First-principles data

Calculations on a (010)-oriented surface of Bi<sub>2</sub>Sb<sub>2</sub>Se<sub>3</sub>Te<sub>3</sub> (space group Cm, monoclinic) (t<sub>film</sub> = 4.2 Å) with PBE yield a calculated energy band gap of 1.7 eV.
With HSE06@PBE, we obtain for a two-dimensional (2D) nanosheet of In<sub>5</sub>GaSe<sub>6</sub> (space group Cm, monoclinic) (layer number N = 1) a calculated energy band gap of 2.2 eV.
With PBE, we obtain for Ru<sub>3</sub>Rh<sub>4</sub> (space group C2/m, monoclinic) a calculated energy band gap of 0.0 eV.
Calculations on Y2ScInN4 (space group R-3m) with HSEsol yield a calculated energy band gap of 1.7 eV.